First-principles data

crystal	functional	shortest Ti–N bond length between adsorbate and surface [Å]	shortest titanium-titanium bond from adsorbate to surface [Å]	shortest Br–Ti bond length between adsorbate and surface [Å]	shortest N–Ti bond length between adsorbate and surface [Å]	length of the Ti–Br bond in the adsorbed state [Å]	length of the Ti–N bond in the adsorbed state [Å]
adsorbed Ti(NH)Br on N/Ti-terminated TiN(100)	rev-vdW-DF2	1.91	2.82	2.88	2.07	2.49	1.83